Calculated properties

r²SCAN run on Al₂Pd₈Mg in Immm finished: volume = 15.1 A^3/atom
HSE run on LaBrClF in R3m finished: calculated energy band gap = 5.33 eV
r2SCAN shifted to the HSE06 gap run on AlIn₂NaF₆ in Fm3̄m finished: long-wavelength refractive index = 1.81, clamped-ion dielectric permittivity ε(∞) = 3.29, real refractive index (589 nm) = 1.87, Abbe number = 18, threshold energy for direct absorption of 1 per micrometer = 4.26 eV, calculated onset energy in excess of the band gap E_g = 0.12 eV
r²SCAN run on RbH₂PO₄·H₂O in P2₁/c finished: energy spacing of the two uppermost valence bands = 0.00 eV
r²SCAN run on Au₄Mg₂Y₃ in Amm2 finished: compression modulus = 86 GPa
r²SCAN run on InNi₅As in P4/mmm finished: interband contribution to ε_2 at 0.5 eV = 39, interband contribution to ε_2 at 0.75 eV = 105, interband contribution to ε_2 at 1 eV = 67, interband contribution to ε_2 at 1.25 eV = 49, interband contribution to ε_2 at 1.5 eV = 29, interband contribution to ε_2 at 2 eV = 18
r2SCAN+rVV10 run on La₂SrAs₃ in P3̄m1 finished: stiffness matrix element C11 = 90.9 GPa, stiffness matrix element C12 = 38.2 GPa, stiffness matrix element C13 = 47.1 GPa, stiffness matrix element C33 = 78.8 GPa, stiffness matrix element C44 = 36.9 GPa, stiffness matrix element C14 = 15.6 GPa
r2SCAN shifted to the HSE06 gap + SOC run on Na2SrPbBr6 in R3 finished: threshold energy for direct absorption of 1 per micrometer = 4.02 eV, calculated onset energy in excess of the band gap E_g = 0.02 eV, threshold energy for direct absorption of 10 per micrometer = 4.02 eV, direct absorption coefficient at 589 nm = 0.00 per μm, limiting efficiency of a 0.5-micrometre-thick solar cell based on the direct absorption spectrum = 0.0 %
r²SCAN run on GaFe₅Hf₂B₂ in Pbam finished: volume = 11.8 A^3/atom
r²SCAN run on PtAu2Sn2Ge2 in C2/m finished: calculated E_gap with SO coupling = 0.00 eV
r2SCAN+rVV10 run on C8H7BrClNO in P21/c finished: effective mass of electrons along the crystallographic b axis = 2.5 m_e, m_e* (12° from [101]) = 2.8 m_e, electron effective mass at 24° from the a axis = 8.6 m_e
r²SCAN run on Eu₂KSi₄O₁₀F in P2₁/c finished: nearest-neighbour bond length d(Si–O) = 1.58 Å, nearest-neighbour bond length d(Eu–F) = 2.41 Å, nearest-neighbour bond length d(K–O) = 2.69 Å
r2SCAN shifted to the HSE06 gap run on CuYSrS₃ in Pnma finished: n (E ∥ a, λ = 589 nm) = 2.57, refractive index along the b axis at 589 nm = 2.57, refractive index n in the crystallographic c direction at λ = 589 nm = 2.49
r²SCAN run on AuIrNi₂ in P4/mmm finished: maximum local spin magnetic moment μ_spin within a sphere = 0.70 Bohr magnetons
HSE run on NiPO4 in Pnma finished: maximum absolute site-projected moment within Ni spheres = 1.06 Bohr magnetons
r²SCAN run on GaRhNb in P6̄m2 finished: ⟨V_Bader⟩(Nb) = 13.9 Å³, ⟨V_Bader⟩(Rh) = 17.9 Å³, ⟨V_Bader⟩(Ga) = 14.0 Å³
r²SCAN run on Rh₆Ti₅Mg in Immm finished: Ti 3d electron count per atom (filled states) = 2.8, occupied Ti 3d band center relative to the Fermi level = -2.92 eV, Rh 4d electron count per atom (filled states) = 8.4, occupied Rh 4d band center relative to the Fermi level = -3.52 eV
r²SCAN run on Ta3Fe8Pt in R3m (remark: metallic, and in good metals electrons carry most of the heat) finished: B/G = 1.90, longitudinal sound velocity = 5.21 km s⁻¹, shear-wave speed c_s = 2.90 km s⁻¹, Debye velocity = 3.23 km s⁻¹, Debye temperature = 407 K, κ_ph,min = 1.1 W/m·K
r²SCAN run on Al₃Pt₄Hf in R3̄m finished: DOS(E_F) (with SOC) = 0.29 per eV per atom, cohesion energy calculated with SO coupling = 5.71 eV/atom
r²SCAN run on In₂AgCuPd₂Zr₂ in P4̄m2 (remark: metallic, and in good metals electrons carry most of the heat) finished: carrier thermal conductivity at 300 K according to the Wiedemann–Franz law = 22 W/m·K, B/G = 3.60, longitudinal sound velocity = 4.49 km s⁻¹, shear-wave speed c_s = 2.02 km s⁻¹, Debye velocity = 2.28 km s⁻¹, Debye temperature = 260 K, κ_ph,min = 0.70 W/m·K
r²SCAN run on Pd₂LaCa in Pmc2₁ finished: La 5d electron count per atom (filled states) = 2.2, occupied La 5d band center relative to the Fermi level = -2.27 eV, La 4f electron count per atom (filled states) = 0.2, occupied La 4f band center relative to the Fermi level = -2.33 eV, Pd 4d electron count per atom (filled states) = 9.4, occupied Pd 4d band center relative to the Fermi level = -3.14 eV
r²SCAN run on Mg4VPt5 in P4/mmm finished: Drude plasma frequency = 4.05 eV, √⟨v_F²⟩ = 5.34 ×10⁵ m/s, ρ_0 × λ = 17.8 ×10⁻¹⁶ Ω m², ħω_p,min = 3.04 eV, largest principal value of ω_p = 4.47 eV, ρ × λ (best axis) = 15.0 ×10⁻¹⁶ Ω m²
r2SCAN+rVV10 run on C10H5BrO3 in P-1 finished: B/G = 2.83, longitudinal sound velocity = 3.29 km s⁻¹, shear-wave speed c_s = 1.62 km s⁻¹, Debye velocity = 1.81 km s⁻¹, Debye temperature = 245 K, κ_ph,min = 0.75 W/m·K
r2SCAN+rVV10 run on Rh₃Cs₂S₄ in Fmmm finished: unsigned quadrupole coupling constant (QCC) of S = 7.85 MHz, highest zero-field quadrupole resonance frequency of the S nuclei = 3.93 MHz
r²SCAN run on Zr2NiSb2 in P63/mmc finished: Fermi-level density of states = 0.22 per eV per atom
r²SCAN run on Si₃C in P4̄m2 finished: volume-normalized absorption cross section of a small nanosphere in water (400–700 nm) = 2.2 μm²/μm³, volume-normalized absorption cross section of a small nanosphere in water (700–1350 nm) = 2.6 μm²/μm³
r²SCAN run on Ni8Sb in I4/mmm finished: shear modulus = 83.2 GPa, Young's modulus (Y) = 219 GPa, lateral contraction ratio ν = 0.32, ρ = 9.55 g/cm^3, hydrostatic bulk modulus = 200 GPa, universal anisotropy factor A_U = 0.71
r²SCAN run on Zn₂NiTi₃ in P4mm finished: shear modulus = 64.5 GPa, Young's modulus (Y) = 167 GPa, lateral contraction ratio ν = 0.29, ρ = 6.29 g/cm^3, hydrostatic bulk modulus = 134 GPa, universal anisotropy factor A_U = 1.7
r²SCAN run on Mo₄Sc in I4/m finished: Sc 3d electron count per atom (filled states) = 1.9, occupied Sc 3d band center relative to the Fermi level = -1.77 eV, Mo 4d electron count per atom (filled states) = 5.2, occupied Mo 4d band center relative to the Fermi level = -2.31 eV
r²SCAN run on 1M-K₃CoC₆N₆ finished: K 3p electron count per atom (filled states) = 6.0, centre of gravity of the occupied K 3p states with respect to the top of the valence band = -11.04 eV, Co 3d electron count per atom (filled states) = 7.6, centre of gravity of the occupied Co 3d states with respect to the top of the valence band = -1.53 eV, C 2p electron count per atom (filled states) = 2.5, centre of gravity of the occupied C 2p states with respect to the top of the valence band = -2.74 eV
r²SCAN run on Ni₆Sc₃Ge₂ in Im3̄m (remark: metallic, and in good metals electrons carry most of the heat) finished: B/G = 1.84, longitudinal sound velocity = 5.91 km s⁻¹, shear-wave speed c_s = 3.32 km s⁻¹, Debye velocity = 3.69 km s⁻¹, Debye temperature = 456 K, κ_ph,min = 1.2 W/m·K
r²SCAN run on Cr2IrAl2B2 in Cmmm finished: bare conduction-electron plasma energy E_p = 3.69 eV, lowest bare plasma energy over all polarisations = 1.58 eV, position of the lowest plasmon resonance = 23.50 eV, solar energy absorption of an opaque layer = 50 %, daylight transmission at 10 nm thickness = 24 %, hyperbolic spectral bandwidth Δ(ħω) = 0.39 eV